First-principles data

Q: What does r2SCAN meta-GGA give for the (010) surface of K$_2$NaAlP$_2$ in Ibam, no. 72?
A: The ionization energy is 1.88 eV.